Computed values

Task: estimate the r2SCAN meta-GGA result for BaSrO<sub>2</sub> (#65).
Answer: enthalpy of formation -2.76 eV/atom

Task: estimate the r²SCAN+rVV10 result for a two-dimensional structure of CoCl<sub>3</sub> (cobalt(III) chloride) (#12) (2L).
Answer: mean nearest-neighbour distance 2.238 Å, geometric thickness (center to center of the outermost atoms) 8.195 Å and average layer spacing d<sub>avg</sub> 5.663 Å

Task: estimate the HSE06 hybrid DFT result for the Mg<sub>2</sub>RuIn (0001) surface (#194) (8.3 Å thick film).
Answer: calculated E<sub>gap</sub> 0.00 eV

Q: What does HISS give for a neutral P vacancy in CaPt4P2 (P42/mnm) (28-atom cell)?
A: The near-Fermi-level density of states (DOS, window half-width ≈ 0.4 eV) is 0.329 states/eV per atom.

Q: What does PET-MAD-S 1.6 (machine-learned potential) give for the (010) surface of Pt2AuZn6 (C2/m) (7.6 Å film)?
A: The γ<sub>surf</sub> is 1.30 J m-2.

Q: What does r²SCAN+rVV10 give for CoPd<sub>2</sub>PtSe<sub>6</sub> (#148)?
A: The near-Fermi-level density of states (DOS, window half-width ≈ 0.4 eV) is 0.515 states/eV per atom and the ΔH<sub>mix</sub> relative to CoPd<sub>3</sub>Se<sub>6</sub> (R-3) and CoPt<sub>3</sub>Se<sub>6</sub> (R-3) is 29.13 meV per atom.

Task: estimate the r2SCAN meta-GGA result for a Sb atom occupying a Bi lattice site in LiGeBiTe<sub>3</sub> (#156) (1 out of 4).
Answer: unit cell dimension a 4.308 Å, c 10.77 Å, average distance from the impurity site to the 6 nearest atoms 3.089 Å and relative change in volume per atom -0.735 %

Task: estimate the r2SCAN meta-GGA result for Ru<sub>2</sub>Ni<sub>2</sub>Cu (#139).
Answer: unit cell dimension a 2.612 Å, c 17.50 Å, ρ<sub>calc</sub> 10.66 g cm⁻³, mean nearest-neighbour distance 2.514 Å and shortest nearest-neighbor distance 2.485 Å

Task: estimate the DFT (PBEsol) result for the YScN<sub>2</sub> (110) surface (#141) (13.3 Å thick film).
Answer: calculated E<sub>gap</sub> 0.45 eV

Q: What does DFT-LDA give for MgY<sub>2</sub>Sc (#99)?
A: The calculated E<sub>gap</sub> is 0.00 eV.

Task: estimate the HSEsol+SOC result for the TaSn<sub>2</sub> (0001) surface (#181) (7.4 Å thick film).
Answer: near-Fermi-level density of states (DOS, window half-width ≈ 0.2 eV) 0.637 states/eV per atom

Task: estimate the HSE06 hybrid DFT result for the YZn<sub>2</sub>Ga<sub>2</sub> (100) surface (#139) (6.1 Å thick film).
Answer: calculated E<sub>gap</sub> 0.00 eV

Task: estimate the PET-OMAD-S (machine-learned potential) result for the Ag<sub>6</sub>ZnGa<sub>5</sub> (010) surface (#12) (4.4 Å thick film).
Answer: γ<sub>surf</sub> 0.98 J m-2

Task: estimate the r2SCAN meta-GGA result for the BaIrAs<sub>2</sub> (001) surface (#63) (4.5 Å thick film).
Answer: mean nearest-neighbour distance 2.668 Å, geometric slab thickness excluding atomic radii 2.833 Å and shortest nearest-neighbor distance 2.366 Å

Task: estimate the PET-MAD-S 1.6 (machine-learned potential) result for Ba<sub>2</sub>IrAuGe (#129).
Answer: elastic constant C<sub>44</sub> 3.90 GPa and VRH Poisson's ratio 0.341

Task: estimate the DFT (PBEsol) result for a Mn atom occupying a vanadium lattice site in alpha-vanadium pentoxide (1 out of 8).
Answer: total spin moment per cell 2 μB and largest single-site spin moment (m<sub>max</sub>) 1.351 μB

Task: estimate the rVV10 result for neutral Si on the Ni site (4-fold site) in LaNi<sub>2</sub>Si<sub>2</sub> (#129) (30-atom supercell).
Answer: near-Fermi-level density of states (DOS, window half-width ≈ 0.4 eV) 0.533 states/eV per atom

Q: What does r²SCAN+SOC give for the Ta<sub>4</sub>Nb<sub>3</sub> (0001) surface (#166) (6.6 Å thick film)?
A: The near-Fermi-level density of states (DOS, window half-width ≈ 0.2 eV) is 1.019 states/eV per atom.

Q: What does r²SCAN+SOC give for Ta<sub>4</sub>NbIr<sub>5</sub> (#123)?
A: The near-Fermi-level density of states (DOS, window half-width ≈ 0.2 eV) is 0.773 states/eV per atom.

Q: What does r²SCAN+rVV10 give for the Pb<sub>3</sub>Sn<sub>2</sub>SeTe<sub>4</sub> (100) surface (#44) (8.9 Å thick film) (remark: doubtful: it includes the strain energy of another functional's geometry)?
A: The γ<sub>surf</sub> is 0.39 J m-2.

Task: estimate the evGW0@r²SCAN result for Sc2Ag6As4O15N (Cm).
Answer: calculated widest band gap in the vicinity of the Fermi level 2.336 eV and calculated energy gap between occupied and unoccupied states 2.336 eV

Q: What does DFT (PBEsol) give for the (11-20) surface of Zn3S2Te (P3m1) (7.9 Å film)?
A: The γ<sub>surf</sub> is 0.30 J m-2.

Task: estimate the DFT (PBEsol) result for the MnCo<sub>3</sub> (0001) surface (#166) (9.9 Å thick film).
Answer: near-Fermi-level density of states (DOS, window half-width ≈ 0.2 eV) 1.607 states/eV per atom and degree of spin polarisation around E<sub>F</sub> 25.05 %

Q: What does DFT (PBEsol) give for the MgAg<sub>2</sub>GeO<sub>4</sub> (100) surface (#82) (12.5 Å thick film)?
A: The ionization energy is 6.05 eV.

Q: What does DFT (PBEsol) give for the CoPt<sub>5</sub> (010) surface (#65) (11.6 Å thick film)?
A: The γ<sub>surf</sub> is 2.10 J m-2.

Q: What does r2SCAN meta-GGA give for a neutral He interstitial in HfVSi2O7 (C2) (33-atom cell)?
A: The calculated widest band gap in the vicinity of the Fermi level is 2.090 eV and the calculated energy gap between occupied and unoccupied states is 2.090 eV.

Task: estimate the HSE12 result for a (110) film of FeP4 (about 9 Å thick, with Sb for the outermost P).
Answer: calculated E<sub>gap</sub> 1.54 eV

Q: What does r²SCAN+rVV10 give for ZrSi<sub>2</sub>O<sub>6</sub> (#15) (remark: doubtful)?
A: The hole effective mass m<sub>h</sub>* harmonically averaged over directions is 2.565 mₑ.

Q: What does HSE06 hybrid DFT give for the Pd<sub>6</sub>Cu<sub>5</sub>Ge (010) surface (#65) (12.6 Å thick film) (remark: doubtful: it includes the strain energy of another functional's geometry)?
A: The γ<sub>surf</sub> is 1.38 J m-2.

Task: estimate the PBEsol+DMFT result for a neutral vacancy on the Cu sublattice (4-fold site) in Mn<sub>3</sub>Cu<sub>3</sub>Se<sub>8</sub> (#166) (28-atom supercell).
Answer: maximum PM-phase persistent d-shell moment 3.329 μB and largest unscreened (instantaneous) d-shell local moment 3.544 μB

Task: estimate the r2SCAN meta-GGA result for the TiMo<sub>2</sub> (11-20) surface (#164) (8.8 Å thick film).
Answer: mean nearest-neighbour distance 2.586 Å, geometric slab thickness excluding atomic radii 6.669 Å and shortest nearest-neighbor distance 2.540 Å

Task: estimate the HSE06 hybrid DFT result for neutral interstitial O in Ga<sub>7</sub>AlN<sub>6</sub>P<sub>2</sub> (#6) (32-atom supercell) (remark: doubtful).
Answer: calculated widest band gap in the vicinity of the Fermi level 0.695 eV